Hole transport in HgIn2S4 thiospinel was studied in HSE06 + SOC, where its absolute Seebeck coefficient S(T = 600 K) at doping level N = 1e+18 cm⁻³ equals 765 μV/K, its absolute Seebeck coefficient S(T = 600 K) at doping level N = 1e+19 cm⁻³ equals 566 μV/K, its absolute Seebeck coefficient S(T = 600 K) at doping level N = 1e+20 cm⁻³ equals 368 μV/K and its absolute Seebeck coefficient S(T = 600 K) at doping level N = 1e+21 cm⁻³ equals 171 μV/K.
Within r²SCAN+rVV10, MgAl2Te4 (space group I-42m) (at 300 K) is found to have a lattice thermal conductivity κ_L of 7.5 W/m·K, an isotopically pure κ_ph of 7.8 W/m·K, a κ_lat (grain size 100 nm) of 4.5 W/m·K, a lattice contribution to the thermal diffusivity of 6.2 mm²/s, a constant-volume heat capacity of 1.21 MJ/(m³ K) and a heat-capacity-weighted anharmonic linewidth (% of frequency) of 0.63.
Within HSE06 + SOC, hole transport in ordered BaSe0.5S0.5 (space group R-3m) is found to have an absolute Seebeck coefficient S(T = 900 K) at doping level N = 1e+18 cm⁻³ of 754 μV/K, an absolute Seebeck coefficient S(T = 900 K) at doping level N = 1e+19 cm⁻³ of 556 μV/K, an absolute Seebeck coefficient S(T = 900 K) at doping level N = 1e+20 cm⁻³ of 361 μV/K and an absolute Seebeck coefficient S(T = 900 K) at doping level N = 1e+21 cm⁻³ of 184 μV/K.
AgCa2ScTe4 (space group P2/m) was studied in HSE06 + SOC, where its σ/τ at zero doping and T = 600 K equals 0.0032 ×10¹⁸ per Ω m s and its σ/τ at zero doping and T = 900 K equals 0.068 ×10¹⁸ per Ω m s.